Computed values

| compound | symmetry | case | functional | remark | result |
|---|---|---|---|---|---|
| cleavage of Si2Cl6* into SiCl2SiCl3* + Cl* on a CoSi2(111) slab terminated by Si and pre-covered by 1.3 diisopropylacetamidinate per nm² | - | 1.49 nm² cell, iPr-amd: N,N'-diisopropylacetamidinate | harmonic transition-state theory on optB88-vdW//rev-vdW-DF2 | the same calculation in rev-vdW-DF2 missed its lab check on clean surfaces' barriers; may be too fast, as any rise to the separated fragments isn't counted | log10 of the forward rate coefficient in s⁻¹ at 200 °C 5.9; log10 of the forward rate coefficient in s⁻¹ at 300 °C 7.0; log10 of the forward rate coefficient in s⁻¹ at 400 °C 7.8; log10 of the reactive sticking coefficient at 300 °C, neglecting site blocking by the layer -3.9 |
| 3C-silicon carbide | F-43m | complex formed by P substituting for Si and a vacancy on the Si sublattice, 3C polytype, charge -1, spin 1, about Cs symmetry, nucleus: P with 4 C at 1.70 to 1.85 Å, part of the defect, 3.71 Å from the atom with the most spin | DD-PBE0 on HSE06 geometries | - | N↑ − N↓ in the atom's Voronoi cell -0.001 electrons |
| divanadium nitride (V2N) | P-31m | interstitial C, most stable site, C next to 6 V and 1 N, host N displaced off the lattice sites, C taken from CH4 with release of H2 | DFT-r2SCAN | not checked against measurements; the lowest interstitial has a host atom off its site, which may take a high barrier to reach; in the undisturbed crystal it would dissolve less, bind to vacancies more strongly and perhaps move faster | energy of solution ΔE_sol (ZPE not included) 1.24 eV; ZPE-corrected solution energy 0.70 eV |
| single nickel atom on the (111) face of rhodium | - | - | r2SCAN+rVV10 | this method missed its lab check on metal adatoms; the slab's magnetism may be an artefact | E_ad, free-atom reference (negative for exothermic adsorption) -3.782 eV |
| amorphous gallium zinc oxide with an atomic Ga:Zn ratio of 1:2 | - | Zn atom (neighbours O at 1.81, 1.84 and 2.04 Å; nearest metal Zn at 2.79 Å; 2.12 Å from the defect) at an O vacancy (charge +2; the missing O was bonded to 1 Ga and 3 Zn; nearest metals Zn at 2.1 Å, Zn at 2.3 Å, Zn at 2.5 Å, Ga at 3.1 Å and Zn at 3.3 Å) | LAK on r2SCAN geometries | such values missed their lab check; a learned potential made the glass; includes a lasting rearrangement of the glass; the sign means little, as η is near 1 | C_Q (e²qQ/h) of ⁶⁷Zn 49.9 MHz; EFG asymmetry parameter η 0.82 |
| Sn_In with added F near the a-HfO2/a-In2O3 interface | - | 0.3 Å into the amorphous In2O3 from interface 1 | TASK | one site in one model; a metastable level in HSE06; the glass itself may hold the carrier; includes a wider rearrangement of the stack; involves a charge at which the stack's own anions bond to each other; the same calculation in HSE06 missed its lab check | +2/+1 CTL referenced to the VBM of amorphous In2O3 0.54 eV |
| pristine Mo(110) | - | band of the antisymmetric W-F stretch of F bonded to Mo and W (the lower in wavenumber of 2 such; one mode per cell) at the reacting site before the step WF4* → WF3* + F* (earlier: WF6 dissociates at its bond to F, then the fragment gives F to the face), 1.1 nm² cell | DFT-PBEsol | not checked against measurements | I_IR per cell (E ⊥ surface) 0.4 km/mol |
| non-polar orthorhombic (Pbcn) HfO2 with Ti on 12.5% of the cation sites | - | clamped to the polar phase's (001) plane at -2% biaxial strain, in its own lowest orientation, one quasi-random Hf28Ti4O64 cell | HSE06 on r2SCAN+rVV10 geometries | not checked against measurements | computed bandgap energy (counting any defect levels) 5.1 eV |
| reaction H2* → 2 H* on Ni-terminated δ-Ni2Si(100) (axes b < a < c) precovered with 5.7 SiCl per nm² | - | 1.05 nm² cell | RPBE//rev-vdW-DF2 | - | forward barrier E_a,fwd, referenced to the adsorbed reactant 0.24 eV; transition-state energy relative to the separately adsorbed products 0.31 eV; energy of the activated complex relative to the reactant in the gas phase 0.18 eV; change in transition-state energy from the clean surface, with both energies relative to the gas 0.08 eV |
| first transition state in the aqueous cleavage of the Si-Si bond of SiH(OH)2-SiH3 (a cluster model of silicon) by HF2⁻ with NH4⁺ | - | 3 further explicit waters, etchant at 1 mol/L, its parts already together, associative path; at this point: Si-F forms | ωB97M-V/SMD//B3LYP-D4 | - | WBI(Si–Si_leaving) 0.93; IAO partial charge of the central Si 1.21 e; IAO-derived partial atomic charge on the Si being displaced 0.33 e; WBI(Si–F, forming) 0.19 |
| amorphous InGaZnO4 | - | Zn atom (neighbours O at 1.90, 1.94 and 2.14 Å; H at 1.62 Å; nearest metal Ga at 3.05 Å; 1.62 Å from the defect) at interstitial H (charge -1; as H on metal; nearest metals Zn at 1.6 Å, In at 1.9 Å, Zn at 2.5 Å, Ga at 3.5 Å and Ga at 3.5 Å) | DFT-r2SCAN | such values missed their lab check; a learned potential made the glass; usually not the lowest form at this charge | C_Q (e²qQ/h) of ⁶⁷Zn 28.5 MHz; EFG asymmetry parameter η 0.61 |
| amorphous indium gallium oxide with an atomic In:Ga ratio of 2:1 | - | O atom (bonded to 2 In and 2 Ga; to 1 In and 2 Ga without the defect; 2.85 Å from the defect) at an O vacancy with one H 2.6 Å away (charge -1; as H on metal; the missing O was bonded to 2 In and 1 Ga; the metals nearest to the vacant site are In at 1.4 Å, In at 1.9 Å, Ga at 2.2 Å, In at 3.4 Å and In at 3.4 Å) | DFT-r2SCAN | not checked against measurements; a learned potential made the glass; metals trap two of the electrons, and in HSE06 such forms are almost never as stable as charge +1; without the cell's charged background, about 0.2 eV higher per unit of positive charge; with the core hole its sign may differ | O 1s BE shift (initial state only) vs. mean O BE of the defect-free film -0.30 eV; initial-state O 1s core-level binding energy shift relative to the same atom in the defect-free structure 0.27 eV |
| the reaction Si2Cl6* → SiCl2SiCl3* + Cl* on Si-terminated C54-TiSi2(111) precovered with 8.8 Br per nm² | - | 1.36 nm² cell | r2SCAN+rVV10//rev-vdW-DF2 | the same calculation in rev-vdW-DF2 missed its lab check on clean surfaces' barriers; the layer has a lower arrangement that the search missed; the barrier may be too high, as the path starts above the reactants' lowest state; the surface itself rearranges; counts from the reactant's rearranged layer; the top may be too high, as its layer is in a higher form than the reactant's; the search may have missed a lower arrangement of the layer; may include a further rebuilding of the surface; the layer is metastable; the barrier may be too low, as DFT didn't follow the whole path | energy of the activated complex relative to the reactant in the gas phase 3.01 eV |
| first transition state in the aqueous cleavage of the Si-O bond of Si(NH2)2(OH)-OSiH3 (a cluster model of silicon oxynitride) by H2PO4⁻ | - | 3 further explicit waters, etchant at 1 mol/L, associative path; at this point: Si-O forms and H transfer | ωB97M-V/SMD//B3LYP-D4 | - | Si(central)–O(leaving) Wiberg index 0.70; IAO partial charge of the central Si 1.80 e; IAO-derived partial atomic charge on the O being displaced -1.01 e; WBI(Si–O, forming) 0.17 |
| In-Ga-Zn oxide (amorphous, 3:2:1 metal atomic ratio) | - | O atom (bonded to 2 In and 1 Ga; 2.99 Å from the defect) at interstitial H (charge -1; as a hydroxyl; nearest metals Ga at 2.3 Å, In at 2.5 Å, Ga at 2.5 Å, In at 2.6 Å and In at 2.9 Å) | DFT-r2SCAN | not checked against measurements; a learned potential made the glass; metals trap two of the electrons, and in HSE06 such forms are almost never as stable as charge +1; includes a lasting rearrangement of the glass; without the cell's charged background, about 0.2 eV higher per unit of positive charge; with the core hole its sign may differ | O 1s BE shift (initial state only) vs. mean O BE of the defect-free film -0.31 eV; initial-state O 1s core-level binding energy shift relative to the same atom in the defect-free structure -0.70 eV |
| monoclinic zirconia | P21/c | Cr substituting for Zr, charge +1, spin 1/2, about C1 symmetry, nucleus: O with 1 Cr at 1.62 Å and 2 Zr at 2.43 to 2.58 Å, 1.62 Å from the atom with the most spin | DFT-HSE06 | - | p-projected spin magnetization within the atom's PAW sphere -0.150 electrons |
| tetragonal lead titanate | - | Ce substituting for Pb | r2SCAN with HSE06 band edges | a lower state may be missing; a further charge may be stable; not checked against measurements | lower limit of the stable charge states 0.00 e |
| an O vacancy near the interface of HfO2/SiO2 on Si(110) | - | 4.8 Å into the amorphous HfO2 from interface 2, the first interface of SiO2 with HfO2, total charge +1, reaction: H in the O vacancy → the vacancy + H on a nearby anion | HISS + transition-state theory with a kT/h prefactor | one path at one site in one model; not checked against measurements | base-10 logarithm of the zero-point-corrected forward rate in s⁻¹ at 125 °C -24.8; base-10 logarithm of the zero-point-corrected forward rate in s⁻¹ at 400 °C -9.2 |
| bare h-La2O3(0001) | - | O atom (bonded to C; O-C 1.14 Å) of intact adsorbed Mo(CO)6, coverage 0.83 per nm² | HSE06 ΔSCF on r2SCAN+rVV10 geometries | its lab check passed, but had no case like this; the substrate's O line converged slowly; a bond of the surface opens; a little less sure, as it converged slowly | O 1s BE shift from the substrate signal 5.11 eV |
| zinc-blende ZnS(110), with one H2S for each top Zn, a third of them split into SH and H | - | C atom (in C2H6In; bonded to 3 H and In; one of 2 alike) of the adsorbed product of the step S-H* + InMe3 → S-InMe2* + CH4, coverage 0.82 per nm² | HSE06 ΔSCF on r2SCAN+rVV10 geometries | its lab check passed, but had no case like this; the surface is metastable, as it has a lower form; the product may have lower forms | C 1s binding energy (referenced to the vacuum level of the adsorbate-free surface, calibrated to one measured line) 288.56 eV |
| clean Ge(001) 2×1 | - | reaction GeH4(g) → GeH3* + H* (dissociative adsorption; GeH3 goes to the B atom and H to the Ge atom) at the two atoms of one dimer (bare Ge and bare B), 2.56 nm² cell | r2SCAN+rVV10 | this method missed its lab check on barriers; a barrierless path may exist; one fragment hasn't reached its own site; the saddle may be that of another motion | activation energy with respect to the adsorbed reactant 0.21 eV; ΔE_TS with reactants at infinite separation as reference -0.16 eV; energetic span δE, max(E_j − E_i) with state j after state i 0.21 eV |
| wurtzite aluminum nitride | - | complex formed by B substituting for Al and Sc substituting for Al, charge +1, spin 1/2, about Cs symmetry, nucleus: Al with 4 N at 1.88 to 1.90 Å, 4.61 Å from the atom with the most spin, mean of 2 alike | DFT-HSE06 | the isotropic part lacks core polarization | smallest-magnitude principal value of the ²⁷Al hyperfine tensor 2.31 MHz; ²⁷Al principal hyperfine constant A_ii (middle in magnitude) 2.33 MHz; largest-magnitude principal value of the ²⁷Al hyperfine tensor 5.84 MHz |
| rutile tin dioxide | P42/mnm | Cr substituting for Sn, net spin 2 μB at charge +2 and 1 μB at charge +1 | HISS | the spin is unsure | configuration coordinate displacement ΔQ for the +2/+1 transition 3.36 amu^½ Å; largest atomic displacement between the +2 and +1 charge states 0.18 angstrom |
| wurtzite gallium nitride | - | complex formed by Ca substituting for Ga and a vacancy on the Ga sublattice, net spin 1 μB at charge -1 and 2 μB at charge -2, in a metastable form at charge -2 | DD-r2SCAN | one charge is never the lowest (negative U); the pair isn't bound at some charges; such values missed their lab check | relaxation energy in charge state -1, from the equilibrium geometry of charge state -2 1.01 eV; Huang–Rhys factor for lattice relaxation after the charge-state change -2 → -1, evaluated in charge state -1 35; effective harmonic phonon energy of the q = -1 potential energy curve in the -1/-2 configuration coordinate diagram 26 meV; effective harmonic phonon energy of the q = -2 potential energy curve in the -1/-2 configuration coordinate diagram 28 meV; luminescence band width at 0 K for capture of a hole by the defect with charge -2 0.43 eV |